r²SCAN run on scheelite-type CaMoO4 (I41/a), Ca 2p core level, reference: calcium, in space group 225 finished: binding energy EB (E_VBM = 0) = 344.10 eV, ΔBE = -2.10 eV, initial-state shift = -4.87 eV, screening contribution to the core-level shift = 2.77 eV
HSE06 run on wurtzite-derived BeSiN2, 1s core orbital of beryllium finished: binding energy EB (E_VBM = 0) = 109.81 eV
r²SCAN+U run on monoclinic VBa2O4 (P21/c), 2p3/2 core orbital of vanadium finished: binding energy EB (E_VBM = 0) = 516.05 eV
r²SCAN run on orthorhombic Sc2SeS2 (Immm), 3d core orbital of selenium, reference: 2H-NbSe2, in space group 194 finished: binding energy EB (E_VBM = 0) = 52.65 eV, ΔBE = -0.45 eV, initial-state shift = -1.12 eV, screening contribution to the core-level shift = 0.67 eV